Computed values

r2SCAN meta-GGA predicts that the (001) facet of orthorhombic FeV$_{11}$ (Immm) (film 18.6 angstroms in thickness) has an average DOS within approximately ±0.2 eV of the Fermi level of 1.271 states/eV per atom.

HSE06 hybrid DFT gives the (100) facet of tetragonal Ca$_2$Ga$_2$Sr (I4/mmm) (film 9.7 angstroms in thickness) an average DOS within approximately ±0.2 eV of the Fermi level of 0.606 states/eV per atom.

MS-PBEl predicts that the (110) facet of cubic CuLaMgZn (F$\bar{4}$3m) (film 12.2 angstroms in thickness) has an average DOS within approximately ±0.2 eV of the Fermi level of 0.584 states/eV per atom.

GGA-PBEsol gives trigonal AgRh$_2$Sr$_6$ (P$\bar{3}$1m) an average DOS within approximately ±0.2 eV of the Fermi level of 0.585 states/eV per atom, a modulus of rigidity (Hill average) of 9.62 GPa, an aggregate Young's modulus Y (VRH) of 25.33 GPa, an elastic constant C$_{11}$ of 36.77 GPa, an elastic constant C$_{12}$ of 18.23 GPa and an elastic constant C$_{13}$ of 16.67 GPa.

GGA-PBEsol predicts that the (110) facet of tetragonal Au$_3$InSb$_2$ (I4/mmm) (film 8.4 angstroms in thickness) (remark: doubtful) has an average DOS within approximately ±0.2 eV of the Fermi level of 0.422 states/eV per atom.

DFT-LDA predicts that the (11-20) surface of Ti4GaAlN2 (P-6m2) (5.9 Å film) has an average DOS within approximately ±0.2 eV of the Fermi level of 0.701 states/eV per atom.

DFT-LDA predicts that hexagonal Ga$_3$PdSr$_2$ (P$\bar{6}$m2) has an average DOS within approximately ±0.2 eV of the Fermi level of 0.660 states/eV per atom.

r²SCAN+SOC gives the (10$\bar{1}$0) facet of hexagonal LaMgPd (P$\bar{6}$2m) (film 19.8 angstroms in thickness) an average DOS within approximately ±0.2 eV of the Fermi level of 0.797 states/eV per atom.